cluster of 6 magnesium atoms on an octahedrally coordinated (1T) PtSe2 monolayer, minimum-energy configuration found, non-reacted with the surface | HSE06+D3(BJ)//r²SCAN+rVV10 (remark: the same calculation in r2SCAN+rVV10 missed its lab check; a larger cell may hold a lower, longer shape; rests on an intact structure that is metastable against reacting with the surface) | binding energy per atom relative to isolated adatoms (positive = bound) 0.37 eV | Eb/n relative to isolated gas-phase atoms (positive = bound) 1.27 eV | fragmentation energy, N → 4 + 2 atoms, both fragments adsorbed 0.92 eV
P-4m2 Si3Ge with 7.5×10²⁰ Zn atoms/cm³ occupying 2.08% of the Si positions, ordered alloy, charge-neutral dopants repeated periodically, Si_2Ge_2-coordinated site, cell at the pristine-host r2SCAN lattice, site symmetry mm2 (C2v), spin-orbit omitted | DFT (r2SCAN) (remark: not checked against measurements; another form is close in energy, and other methods may prefer it; one dopant per cell can't show mixed charge states) | ratio of free-hole concentration to dopant concentration 2
amorphous indium gallium zinc oxide with an atomic ratio of In:Ga:Zn = 10:1:1, In atom (bonded to 5 O at 2.05 to 2.24 Å), sample 6, generated by quenching, no defect introduced | LAK on r²SCAN geometries (remark: such values missed their lab check, which had only other elements; a learned potential made the glass) | C_Q(¹¹⁵In) -133 MHz
surface-fluorinated (-111)-oriented monoclinic HfO2 (fluorine areal density 18.3 nm⁻²), S atom (bonded to H and C, and to Hf of the surface) of intact adsorbed MeSH, θ = 0.76 nm⁻² | HSE06 ΔSCF on r²SCAN+rVV10 geometries (remark: its lab check passed, but had no case like this; the surface is metastable, as it has a lower form; a bond of the surface opens) | binding energy Eb of the sulfur 2p3/2 level with respect to the vacuum level of the surface without adsorbates (calibrated to one measured line) 170.10 eV
CH3CH2CH2N(CH3)CH3(ads) on Ni2Al3(10-11) with Al termination | detailed balance with unit sticking on optB88-vdW//rev-vdW-DF2 (remark: the same calculation in rev-vdW-DF2 missed its lab check on binding energies) | log10 k_des(200 °C) in s⁻¹ 5.7 | log10 k_des(300 °C) in s⁻¹ 7.7 | log10 k_des(400 °C) in s⁻¹ 9.1
Ni(CO)4 on Ni/Si-terminated NiSi(111) with 4.3 preadsorbed I atoms/nm², slab area 1.16 × 10⁻¹⁴ cm² per cell | rev-vdW-DF2 (remark: this method missed its lab check on clean surfaces; an adsorbed state may be short-lived; it binds differently on the clean surface) | change in E_ads with respect to the pristine surface (positive = less strongly bound) 0.79 eV
aqueous GeH2F-SiH3 + OH⁻ reaction (Ge–Si cleavage, SiGe cluster model), plus 3 explicit H2O, etchant conc. 1 M, proceeding associatively | PBE0-D3(BJ)/SMD//B3LYP-D4 (remark: this method missed its lab check; the change with temperature is unreliable; ωB97M-V's barriers for Ge and SiGe are far above those from measured etch rates) | log10 of the Eyring rate constant per bond (s⁻¹) at 80 °C and 1 M etchant -1.3
SiHCl3 adsorbed on Si-terminated C54-TiSi2(111) precovered with 8.8 CH3 per nm², 1.36 nm² cell | rev-vdW-DF2 (remark: this method missed its lab check on clean surfaces; the surface itself rearranges; may include a further rebuilding of the surface) | adsorption energy (negative values indicate binding) -0.37 eV